Computed values

- KAl3O5 (P212121), interstitial H: the study of a defect (r2SCAN, against HSE06's band edges) mid-gap defect formation energy in the most favourable chemical-potential limit 0.83 eV
- Ag3PSe4 (Pmn21), As atom occupying a Se lattice site: the study of a defect (r2SCAN, against HSE06's band edges) mid-gap defect formation energy in the most favourable chemical-potential limit 1.38 eV
- Al3As5O12 (R3), N on O's site: the study of a defect (r2SCAN, against HSE06's band edges) mid-gap defect formation energy in the most favourable chemical-potential limit 1.53 eV
- S5Te4 (C2), H interstitial defect: the study of a defect (r2SCAN+rVV10, against HSE06's band edges) mid-gap defect formation energy in the most favourable chemical-potential limit 1.38 eV
- Br5CsSn2 (I4/mcm), H interstitial defect: the study of a defect (r2SCAN+rVV10, against HSE06's band edges) mid-gap defect formation energy in the most favourable chemical-potential limit 1.49 eV, ΔE_form(H_i, q = +1) at the VBM -0.06 eV
- potassium metavanadate (Pbcm), H interstitial defect: the study of a defect (r2SCAN, against HSE06's band edges) mid-gap defect formation energy in the most favourable chemical-potential limit 0.10 eV
- Be4HgTe5 (I-4), H interstitial defect: the study of a defect (r2SCAN+rVV10, against HSE06's band edges) mid-gap defect formation energy in the most favourable chemical-potential limit 1.78 eV
- Br2IZr (Pmmn), H interstitial defect: the study of a defect (r2SCAN+rVV10, against HSE06's band edges) mid-gap defect formation energy in the most favourable chemical-potential limit 0.92 eV
- AlLa3Se6 (Cmc21), As atom occupying a Se lattice site: the study of a defect (r2SCAN, against HSE06's band edges, with one trapped carrier's self-interaction removed) mid-gap defect formation energy in the most favourable chemical-potential limit 0.92 eV
- InS (Pnnm), interstitial H: the study of a defect (r2SCAN, against HSE06's band edges) mid-gap defect formation energy in the most favourable chemical-potential limit 1.21 eV
- C3GeSi2 (Cmc21), H interstitial defect: the study of a defect (r2SCAN+rVV10, against HSE06's band edges) mid-gap defect formation energy in the most favourable chemical-potential limit 3.07 eV
- PRbZn (P63/mmc), Be interstitial defect: the study of a defect (r2SCAN, against HSE06's band edges, with one trapped carrier's self-interaction removed) mid-gap defect formation energy in the most favourable chemical-potential limit 2.31 eV, formation energy of the interstitial with the Fermi level at midgap, referenced to the pure element 2.19 eV
- I3OPa (C2/m), Zr atom occupying a Pa lattice site: the study of a defect (r2SCAN+rVV10, against HSE06's band edges, with one trapped carrier's self-interaction removed) mid-gap defect formation energy in the most favourable chemical-potential limit 0.76 eV
- ordered BeTe0.5Se0.5 (I-42d), As atom occupying a Se lattice site: the study of a defect (r2SCAN+rVV10, against HSE06's band edges) mid-gap defect formation energy in the most favourable chemical-potential limit 0.06 eV
- AgAlMgS3 (C2221), P atom occupying a S lattice site: the study of a defect (r2SCAN, against HSE06's band edges) mid-gap defect formation energy in the most favourable chemical-potential limit 1.40 eV
- CdLi4Te3 (C2221), Sb atom occupying a Te lattice site: the study of a defect (r2SCAN+rVV10, against HSE06's band edges) mid-gap defect formation energy in the most favourable chemical-potential limit 0.76 eV
- Li5MgN4Nb (Pmmn), C atom occupying a N lattice site: the study of a defect (r2SCAN, against HSE06's band edges) mid-gap defect formation energy in the most favourable chemical-potential limit 1.75 eV
- BaBiBr2ISr2 (P4/mmm), H interstitial defect: the study of a defect (r2SCAN, against HSE06's band edges) mid-gap defect formation energy in the most favourable chemical-potential limit 0.99 eV
- calcium silicon nitride (P212121), B atom occupying a Si lattice site: the study of a defect (r2SCAN, against HSE06's band edges, with one trapped carrier's self-interaction removed) mid-gap defect formation energy in the most favourable chemical-potential limit 1.89 eV
- Al2As4BeGe (I-42m), H interstitial defect: the study of a defect (r2SCAN, against HSE06's band edges) mid-gap defect formation energy in the most favourable chemical-potential limit 1.85 eV
- Cd2PI (Pna21), Na on Cd's site: the study of a defect (r2SCAN, against HSE06's band edges, with one trapped carrier's self-interaction removed) mid-gap defect formation energy in the most favourable chemical-potential limit 1.68 eV
- ordered Ba2PtHf0.5Ti0.5O6 (R-3m), O monovacancy: the study of a defect (r2SCAN+rVV10, against HSE06's band edges) mid-gap defect formation energy in the most favourable chemical-potential limit 2.00 eV
- Na3SiTe3 (P21/c), interstitial H: the study of a defect (r2SCAN+rVV10, against HSE06's band edges) mid-gap defect formation energy in the most favourable chemical-potential limit 1.84 eV, ΔE_form(H_i, q = +1) at the VBM 0.52 eV
- BeMgTe2 (I-42d), Sb atom occupying a Te lattice site: the study of a defect (r2SCAN+rVV10, against HSE06's band edges) mid-gap defect formation energy in the most favourable chemical-potential limit 0.83 eV
- ordered Hf0.25Zr0.75O2 (P-42m), Li interstitial defect: the study of a defect (r2SCAN, against HSE06's band edges) mid-gap defect formation energy in the most favourable chemical-potential limit -0.23 eV, interstitial incorporation energy of lithium from its elemental phase, with the Fermi level at the centre of the band gap -0.84 eV
- BaAg2SiTe4 (I222), interstitial H: the study of a defect (r2SCAN+rVV10, against HSE06's band edges) mid-gap defect formation energy in the most favourable chemical-potential limit 1.15 eV
- orthorhombic inverse perovskite OSiSr3, H interstitial defect: the study of a defect (r2SCAN+rVV10, against HSE06's band edges) mid-gap defect formation energy in the most favourable chemical-potential limit 0.83 eV
- AlBeCuO3 (R-3m), N atom occupying an O lattice site: the study of a defect (r2SCAN, against HSE06's band edges) mid-gap defect formation energy in the most favourable chemical-potential limit 3.47 eV
- In2WO6 (P212121), interstitial H: the study of a defect (r2SCAN, against HSE06's band edges, with one trapped carrier's self-interaction removed) mid-gap defect formation energy in the most favourable chemical-potential limit -0.73 eV
- Ta4Co5Sb5 (I-4), Fe on Co's site: the study of a defect (r2SCAN, against HSE06's band edges) mid-gap defect formation energy in the most favourable chemical-potential limit 0.51 eV
- AgAl2GaS5 (P21), P atom occupying a S lattice site: the study of a defect (r2SCAN, against HSE06's band edges, with one trapped carrier's self-interaction removed) mid-gap defect formation energy in the most favourable chemical-potential limit 0.29 eV
- o-hafnium oxide (Pca21), H interstitial defect: the study of a defect (r2SCAN, against HSE06's band edges) mid-gap defect formation energy in the most favourable chemical-potential limit 1.28 eV